Within r2SCAN+rVV10 shifted to the HSE06 gap, FrSb2S4 (P-1) is found to have an index of refraction at 20° to the a-axis for a wavelength of 589 nm of 2.65, a refractive index at 589 nm for light polarized at 17° to b of 3.10 and a n (λ = 589 nm, E at 28° to c) of 3.24.

Within r2SCAN+rVV10 shifted to the HSE06 gap, Cl6CsIn2Np (#146) is found to have a refractive index at 589 nm (E ⊥ c) of 1.85 and a real part of the refractive index for E ∥ c at 589 nm of 1.86.

Within r2SCAN shifted to the HSE06 gap, F6Fr2Pu (#164) is found to have a refractive index at 589 nm (E ⊥ c) of 1.57 and a real part of the refractive index for E ∥ c at 589 nm of 1.54.

Within r2SCAN+U shifted to the HSE06 gap, CoSnF4 (C2) is found to have a principal refractive index at 589 nm (axis close to the bc-plane normal) of 1.73, a n (λ = 589 nm, E at 3° to c) of 1.78 and a refractive index for 589 nm light polarised parallel to the b-axis of 1.87.

Within r2SCAN shifted to the HSE06 gap, LiN2NaO6 (#15) is found to have a n (λ = 589 nm, E at 25° to c) of 1.37, a refractive index for 589 nm light polarised parallel to the b-axis of 1.73 and an index of refraction at 41° to the a-axis for a wavelength of 589 nm of 1.74.

Within r2SCAN+rVV10 shifted to the HSE06 gap, CsFHI (#8) is found to have a n (λ = 589 nm, E at 41° to c) of 1.68, a refractive index for 589 nm light polarised parallel to the b-axis of 1.69 and an index of refraction at 41° to the a-axis for a wavelength of 589 nm of 1.77.

Within r2SCAN+rVV10 shifted to the HSE06 gap, C7H5O2Cl (P21) is found to have a principal refractive index at 589 nm (axis close to the bc-plane normal) of 1.63, a refractive index for 589 nm light polarised parallel to the b-axis of 1.92 and a n (λ = 589 nm, E at 3° to c) of 2.16.

CaCuLaS3 (#62) was studied in r2SCAN shifted to the HSE06 gap, where its a-axis refractive index at 589 nm equals 2.83, its refractive index for 589 nm light polarised parallel to the b-axis equals 2.80 and its real part of the refractive index for E ∥ c at 589 nm equals 2.93.

AgNaO (#139) was studied in r2SCAN shifted to the HSE06 gap, where its refractive index at 589 nm (E ⊥ c) equals 2.23 and its real part of the refractive index for E ∥ c at 589 nm equals 2.05.

Within r2SCAN shifted to the HSE06 gap+SOC, C5H9NO2PbS (#4) is found to have a principal refractive index at 589 nm (axis close to the bc-plane normal) of 1.92, a n (λ = 589 nm, E at 8° to c) of 2.05 and a refractive index for 589 nm light polarised parallel to the b-axis of 2.09.

Within r2SCAN+rVV10 shifted to the HSE06 gap, C6H4BF3O2 (P-1) is found to have an index of refraction at 42° to the a-axis for a wavelength of 589 nm of 1.46, a refractive index at 589 nm for light polarized at 34° to b of 1.82 and a n (λ = 589 nm, E at 26° to c) of 1.88.

CaSe4ThTl2 (#10) was studied in r2SCAN+rVV10 shifted to the HSE06 gap, where its principal refractive index at 589 nm (axis close to the bc-plane normal) equals 2.85, its refractive index for 589 nm light polarised parallel to the b-axis equals 2.88 and its n (λ = 589 nm, E at 4° to c) equals 3.03.